{"compound": "amorphous SiO2 with 4.1 OH per nm²", "system": "reaction OH* + CF3C2H4SH → C3H4F3S* + H2O, 1.45 nm² cell", "method": "r²SCAN+rVV10", "remark": "one patch of a glass that a learned potential made; the slab has a lower form", "d(Si–S) of the new bond in the product [angstrom]": 2.13}